{"formula": "cubic Na3SbSe4", "sg": "I-43m, #217", "case": "ion: Na, by: vacancy", "xc": "the learned potential PET-MAD (on structures that it relaxed and DFT didn't)", "sodium vacancy migration energy Em (machine-learning interatomic potential) [eV]": 0.04, "activation energy for sodium migration in all three dimensions by the vacancy mechanism, from a machine-learned interatomic potential [eV]": 0.04}
{"formula": "Na2CdS2", "sg": "Iba2, #45", "case": "ion: Na, by: vacancy, directions: 1", "xc": "a learned potential (on structures that it relaxed and DFT didn't)", "sodium vacancy migration energy Em (machine-learning interatomic potential) [eV]": 0.06}
{"formula": "NaCaSbO4", "sg": "P2/m, #10", "case": "ion: Na, by: vacancy, directions: 1", "xc": "a learned potential (on structures that it relaxed and DFT didn't)", "sodium vacancy migration energy Em (machine-learning interatomic potential) [eV]": 0.25}
{"formula": "Na2BaSiO4", "sg": "I-42m", "case": "ion: Na, by: vacancy, directions: 1", "xc": "a learned potential (on structures that it relaxed and DFT didn't)", "sodium vacancy migration energy Em (machine-learning interatomic potential) [eV]": 0.75}
{"formula": "NaCaCl3", "sg": "Imm2, #44", "case": "ion: Na, by: vacancy, directions: 1", "xc": "a learned potential (on structures that it relaxed and DFT didn't)", "sodium vacancy migration energy Em (machine-learning interatomic potential) [eV]": 0.45}
{"formula": "O3-NaCrO2", "sg": "R-3m, #166", "case": "ion: Na, by: vacancy", "xc": "the learned potential PET-OMat (on structures that it relaxed and DFT didn't)", "sodium vacancy migration energy Em (machine-learning interatomic potential) [eV]": 0.97}
{"formula": "NaMnF3", "sg": "Pnma, #62", "case": "ion: Na, by: vacancy, directions: 1", "xc": "a learned potential (on structures that it relaxed and DFT didn't)", "sodium vacancy migration energy Em (machine-learning interatomic potential) [eV]": 0.91}
{"formula": "NaPa(AsO4)2", "sg": "I-4", "case": "ion: Na, by: vacancy", "xc": "the learned potential PET-MAD (on structures that it relaxed and DFT didn't)", "sodium vacancy migration energy Em (machine-learning interatomic potential) [eV]": 2.02}
{"formula": "NaBeH3", "sg": "P2_12_12_1, #19", "case": "ion: Na, by: vacancy", "xc": "the learned potential PET-MAD (on structures that it relaxed and DFT didn't)", "sodium vacancy migration energy Em (machine-learning interatomic potential) [eV]": 0.30, "activation energy for sodium migration in all three dimensions by the vacancy mechanism, from a machine-learned interatomic potential [eV]": 0.37}
{"formula": "Na2CdO2", "sg": "Pnc2", "case": "ion: Na, by: vacancy, directions: 1", "xc": "a learned potential (on structures that it relaxed and DFT didn't)", "sodium vacancy migration energy Em (machine-learning interatomic potential) [eV]": 0.43}
{"formula": "NaSbO3", "sg": "Fd-3m, #227", "case": "ion: Na, by: vacancy", "xc": "the learned potential PET-MAD (on structures that it relaxed and DFT didn't)", "sodium vacancy migration energy Em (machine-learning interatomic potential) [eV]": 0.70, "activation energy for sodium migration in all three dimensions by the vacancy mechanism, from a machine-learned interatomic potential [eV]": 0.70}
{"formula": "NaYCl4", "sg": "P2/m, #10", "case": "ion: Na, by: vacancy, directions: 1", "xc": "a learned potential (on structures that it relaxed and DFT didn't)", "sodium vacancy migration energy Em (machine-learning interatomic potential) [eV]": 0.40}